titanium aluminum indium nitride (Ti6AlInN2) (P4/mmm, No. 123), fixed Ti6TlInN2 cell | GGA-PBEsol | reflectance (589 nm) 56.93 % | n(589 nm) 4.207 | extinction coefficient at 589 nm 3.458 | n(193 nm) 1.255 | extinction coefficient at 193 nm 2.460
magnesium aluminum tin oxide (MgAl2SnO6) (P-3m1, No. 164) | rev-vdW-DF2 | reflectance (589 nm) 9.390 % | n(589 nm) 1.874 | extinction coefficient at 589 nm 0.115 | n(193 nm) 2.125 | extinction coefficient at 193 nm 0.337
D022 VAl3 | r2SCAN-L | reflectance (589 nm) 55.83 % | n(589 nm) 5.336 | extinction coefficient at 589 nm 2.859 | n(193 nm) 0.938 | extinction coefficient at 193 nm 3.129
Hf4AlC3 (P63/mmc) | r²SCAN | reflectance (589 nm) 51.13 % | n(589 nm) 3.476 | extinction coefficient at 589 nm 2.901 | n(193 nm) 1.919 | extinction coefficient at 193 nm 1.777